Computed values

Formula & System & Method & Remark & Result \\
\hline
(110) surface of tungsten with a 2×1 superstructure of oxygen in threefold hollows at half-monolayer coverage & Cl atom (in Cl3Hf; bonded to Hf, and to 2 W of the surface) of the adsorbed product of the step HfCl4 → HfCl3* + Cl*, surface coverage 0.88 nm⁻² & PBEsol ΔSCF on r²SCAN+rVV10 geometries & not checked against measurements; the product may have lower forms & Cl 2p3/2 BE shift (after adding the work function of the surface without adsorbates, reference: Cl attached to Hf in HfCl4 vapor) -1.99 eV \\
amorphous Ta2O5 bearing 4.7 OH groups per square nanometer & Cl atom (in AlCl2; bonded to Al) of the adsorbed product of the step O-H* + AlCl3 → O-AlCl2* + HCl, surface coverage 0.79 nm⁻² & r²SCAN ΔSCF on r²SCAN+rVV10 geometries & not checked against measurements; one small patch, and a learned potential made the glass; the surface is metastable, as it has a lower form; the product may have lower forms & Cl 2p3/2 BE shift (reference: Cl attached to Al in AlCl3 vapor) -3.52 eV; initial-state contribution to the Cl 2p3/2 core-level shift relative to Cl bonded to Al in gas-phase AlCl3 -2.56 eV; final-state relaxation contribution to the Cl 2p3/2 chemical shift from chlorine bonded to aluminum in the free AlCl3 molecule -0.96 eV \\
adsorbate-free (100) surface of Si0.5Ge0.5 with p(2×2)-ordered tilted dimers & Cl atom (in Cl5Si2; bonded to Si; Cl-Si 2.07 Å; one of 4 alike) of reacted Si2Cl6 (split into Cl5Si2 (on Ge) and Cl (on Si)), surface coverage 0.82 nm⁻² & PBEsol ΔSCF on r²SCAN+rVV10 geometries & not checked against measurements; one random arrangement of the alloy; other products may be lower & Cl 2p3/2 BE shift (reference: Cl attached to Si in Si2Cl6 vapor) -1.82 eV \\
bare Cu(111) & Cl atom (bonded to Al, and to Cu of the surface; Cl-Al 2.20 Å, Cl-surface Cu 2.60 Å) of intact adsorbed Al2Cl6, coverage 1.14 per nm² & PBEsol ΔSCF on r²SCAN+rVV10 geometries & not checked against measurements; partly dissociated, with a bond stretched by over 18%; at best metastable, as a reacted form is lower & Cl 2p3/2 BE shift (after adding the work function of the surface without adsorbates, reference: Cl attached to Al in Al2Cl6 vapor) -2.70 eV \\